m-HfO$_{2}$, $\mathrm{Pd_{Hf}}$, charge -1, spin 1/2, about C1 symmetry, nucleus: O with 3 Hf at 2.14 to 2.25 Å and 1 Pd at 2.16 Å, 2.16 Å from the atom with the most spin
functional: DD-PBE0 on HSE06 geometries
isotropic ¹⁷O hyperfine coupling a: -10.5 MHz
axial ¹⁷O hyperfine coupling b (A∥ = a + 2b): -3.39 MHz
quadrupole coupling eQVzz/h of ¹⁷O: -3.18 MHz
net spin on the atom (in its Voronoi cell): 0.016 electrons

sinoite (Si$_{2}$N$_{2}$O), $\mathrm{Ni_{Si}}$, charge -1, spin 3/2, about C1 symmetry, nucleus: O with 1 Si at 1.59 Å and 1 Ni at 1.78 Å, 1.78 Å from the atom with the most spin
functional: PBEsol on HSE06 geometries
isotropic ¹⁷O hyperfine coupling a: -21.5 MHz
axial ¹⁷O hyperfine coupling b (A∥ = a + 2b): -5.07 MHz
quadrupole coupling eQVzz/h of ¹⁷O: -3.42 MHz
net spin on the atom (in its Voronoi cell): 0.240 electrons

α-Al$_{2}$O$_{3}$, $\mathrm{Hf_{Al}}$–$\mathrm{N_{O}}$, charge -1, spin 1/2, about C1 symmetry, nucleus: O with 3 Al at 1.79 to 1.99 Å and 1 Hf at 2.08 Å, 2.08 Å from the atom with the most spin
functional: PBEsol on HSE06 geometries
isotropic ¹⁷O hyperfine coupling a: 1.11 MHz
axial ¹⁷O hyperfine coupling b (A∥ = a + 2b): -4.91 MHz
net spin on the atom (in its Voronoi cell): 0.064 electrons

bixbyite In$_{2}$O$_{3}$, $\mathrm{Sn_{In}}$–$\mathrm{O_{i}}$, charge 0, spin 1/2, on the In site with 6 O at a mean 2.19 Å, about C1 symmetry, nucleus: O with 1 Sn at 2.04 Å, 1 In at 2.11 Å and 1 O at 2.14 Å, part of the defect and with the most spin
functional: PBEsol on HSE06 geometries
remark: this charge is never the stable one
isotropic ¹⁷O hyperfine coupling a: -29.0 MHz
axial ¹⁷O hyperfine coupling b (A∥ = a + 2b): -80.3 MHz
quadrupole coupling eQVzz/h of ¹⁷O: -8.34 MHz
net spin on the atom (in its Voronoi cell): 0.515 electrons

monoclinic ZrO$_{2}$ in P2$_{1}$/c, $\mathrm{Y_{Zr}}$, charge 0, spin 1/2, about C1 symmetry, nucleus: O with 3 Zr at 2.05 to 2.17 Å, 2.77 Å from the atom with the most spin
functional: HSE06 hybrid DFT
remark: a lower, rearranged state exists
isotropic ¹⁷O hyperfine coupling a: -9.90 MHz
axial ¹⁷O hyperfine coupling b (A∥ = a + 2b): -9.79 MHz
quadrupole coupling eQVzz/h of ¹⁷O: -1.35 MHz
field-gradient asymmetry η: 0.72
net spin on the atom (in its Voronoi cell): 0.056 electrons
net s spin on the atom (in its PAW sphere): 0.002 electrons

β-Ga$_{2}$O$_{3}$ in C2/m, $\mathrm{Fe_{Ga}}$–$\mathrm{Si_{Ga}}$, charge +1, spin 5/2, on the Ga site with 4 O at a mean 1.84 Å and the Ga site with 6 O at a mean 2.00 Å, about Cs symmetry, nucleus: O with 2 Ga at 1.84 Å and 1 Fe at 1.96 Å, 1.96 Å from the atom with the most spin
functional: HSE06 hybrid DFT
isotropic ¹⁷O hyperfine coupling a: -16.3 MHz
axial ¹⁷O hyperfine coupling b (A∥ = a + 2b): -2.02 MHz
quadrupole coupling eQVzz/h of ¹⁷O: 5.85 MHz
field-gradient asymmetry η: 0.16
net spin on the atom (in its Voronoi cell): 0.115 electrons
net s spin on the atom (in its PAW sphere): 0.010 electrons

rutile GeO2 in P42/mnm, Sb on Ge's site next to a vacancy of Ge, charge -2, spin 1/2, about C1 symmetry, nucleus: O with 2 Ge at 1.91 Å, with the most spin
functional: r2SCAN on HSE06 geometries
remark: in a test radical the isotropic part was over 25% off the all-electron value
isotropic ¹⁷O hyperfine coupling a: -103 MHz
axial ¹⁷O hyperfine coupling b (A∥ = a + 2b): -122 MHz

α-quartz SiO$_{2}$ in P3$_{2}$21, $\mathrm{Mg_{Si}}$–$\mathrm{Li_{i}}$, charge 0, spin 1/2, about C1 symmetry, nucleus: O with 2 Si at 1.60 to 1.63 Å, 2.53 Å from the atom with the most spin
functional: HSE06 hybrid DFT
isotropic ¹⁷O hyperfine coupling a: -9.42 MHz
axial ¹⁷O hyperfine coupling b (A∥ = a + 2b): -9.68 MHz
quadrupole coupling eQVzz/h of ¹⁷O: -4.92 MHz
field-gradient asymmetry η: 0.17
net spin on the atom (in its Voronoi cell): 0.050 electrons
net s spin on the atom (in its PAW sphere): 0.002 electrons

A-La$_{2}$O$_{3}$, $\mathrm{Sr_{La}}$–$\mathrm{H_{i}}$, charge -1, spin 1/2, about Cs symmetry, nucleus: O with 4 La at 2.34 to 2.45 Å and 1 H at 2.50 Å, 2.5 Å from the atom with the most spin, mean of 3 alike
functional: r2SCAN on HSE06 geometries
remark: this charge is never the stable one; in a test radical the isotropic part was over 25% off the all-electron value
isotropic ¹⁷O hyperfine coupling a: -12.5 MHz
axial ¹⁷O hyperfine coupling b (A∥ = a + 2b): -9.07 MHz

MgO in Fm-3m, Li on Mg's site next to Li on Mg's site, charge -1, spin 1/2, about C2v symmetry, nucleus: O with 4 Mg at 2.04 to 2.06 Å and 2 Li at 2.10 to 2.11 Å, 3.12 Å from the atom with the most spin
functional: HSE06 hybrid DFT
remark: HSE06, which gave the structure, may spread the hole too far
isotropic ¹⁷O hyperfine coupling a: -7.49 MHz
axial ¹⁷O hyperfine coupling b (A∥ = a + 2b): -11.0 MHz
quadrupole coupling eQVzz/h of ¹⁷O: -1.26 MHz
field-gradient asymmetry η: 0.24
net spin on the atom (in its Voronoi cell): 0.066 electrons
net s spin on the atom (in its PAW sphere): 0.001 electrons

HfZrO$_{4}$ in Pc, $\mathrm{Al_{Zr}}$–$\mathrm{Ti_{Hf}}$, polar orthorhombic phase, Hf and Zr in alternate (001) planes, charge 0, spin 1/2, about C1 symmetry, nucleus: O with 1 Al at 1.98 Å, 1 Zr at 2.03 Å and 1 Hf at 2.14 Å, 2.47 Å from the atom with the most spin
functional: PBEsol on HSE06 geometries
remark: a lower, rearranged state exists
isotropic ¹⁷O hyperfine coupling a: -13.7 MHz
axial ¹⁷O hyperfine coupling b (A∥ = a + 2b): -24.8 MHz
quadrupole coupling eQVzz/h of ¹⁷O: -1.77 MHz
net spin on the atom (in its Voronoi cell): 0.159 electrons

tetragonal SrTiO$_{3}$, $\mathrm{W_{Ti}}$, charge +1, spin 1/2, about C1 symmetry, nucleus: O with 1 Ti at 1.96 Å, 1 W at 1.97 Å and 2 Sr at 2.72 to 2.81 Å, 1.97 Å from the atom with the most spin
functional: PBEsol on HSE06 geometries
remark: some of the distortion may be the host's own
isotropic ¹⁷O hyperfine coupling a: 2.70 MHz
axial ¹⁷O hyperfine coupling b (A∥ = a + 2b): -0.99 MHz
quadrupole coupling eQVzz/h of ¹⁷O: -1.09 MHz
net spin on the atom (in its Voronoi cell): 0.016 electrons

zircon-type HfSiO$_{4}$, $\mathrm{Fe_{Hf}}$, charge +1, spin 7/2, about C1 symmetry, nucleus: O with 1 Si at 1.61 Å and 1 Hf at 2.20 Å, 2.43 Å from the atom with the most spin
functional: HSE06 hybrid DFT
isotropic ¹⁷O hyperfine coupling a: -12.0 MHz
axial ¹⁷O hyperfine coupling b (A∥ = a + 2b): -7.40 MHz
quadrupole coupling eQVzz/h of ¹⁷O: 4.91 MHz
field-gradient asymmetry η: 0.70
net spin on the atom (in its Voronoi cell): 0.373 electrons
net s spin on the atom (in its PAW sphere): 0.013 electrons

rutile TiO$_{2}$ in P4$_{2}$/mnm, $\mathrm{Al_{Ti}}$–$\mathrm{H_{i}}$, charge -1, spin 1/2, about C1 symmetry, nucleus: O with 3 Ti at 1.88 to 2.03 Å, 2.03 Å from the atom with the most spin
functional: r2SCAN on HSE06 geometries
remark: in a test radical the isotropic part was over 25% off the all-electron value
isotropic ¹⁷O hyperfine coupling a: 3.39 MHz
axial ¹⁷O hyperfine coupling b (A∥ = a + 2b): -1.85 MHz